Computed values

Compound, Space group, Method, net spin moment [μ_B/atom]
RbCuCl3 (rubidium copper trichloride), No. 194, r2SCAN+rVV10, 0.20
Y5UN6, No. 12, r2SCAN meta-GGA, 0.09
Ti6Sn2O, No. 139, r2SCAN meta-GGA, 0.00
Li2PbUCl8, P-1, r2SCAN+U, 0.17
CoF2 (cobalt(II) fluoride), No. 62, r2SCAN+U, 0.00
La2NiIr3Ge4, No. 115, r2SCAN meta-GGA, 0.00
Na2SrEuF8, No. 119, r2SCAN meta-GGA, 0.42
Ba2Sr6Pt, No. 225, r2SCAN meta-GGA, 0.04
CuHg(SeO3)2, No. 14, r2SCAN meta-GGA, 0.00
Cs3PaSe3, C2/m, r2SCAN+rVV10, 0.14
CuSe2O5, C2/c, r2SCAN+rVV10, 0.00
V4AuC2As, P-6m2, r2SCAN meta-GGA, 0.08
Ru5Sn7, No. 107, r2SCAN meta-GGA, 0.03
BaCoP2O7, No. 14, r2SCAN+U, 0.00
CrTaSe5, P21/m, r2SCAN+rVV10, 0.41
Sr2Mn12As7, No. 174, r2SCAN meta-GGA, 0.04
MnUO4 (manganese uranate), No. 65, r2SCAN+U, 0.83
EuCu2Ga3, No. 191, r2SCAN meta-GGA, 0.00
Rb2NaCeF6, I4/m, r2SCAN+U, 0.10
Ti3Al (trititanium aluminide), No. 223, r2SCAN meta-GGA, 0.18
Ba5SrPt4, No. 12, r2SCAN meta-GGA, 0.06
Sc3Fe, No. 63, r2SCAN meta-GGA, 0.00
V12MnSn3, No. 47, r2SCAN meta-GGA, 0.00
MoF3 (molybdenum trifluoride), No. 221, r2SCAN+U, 0.00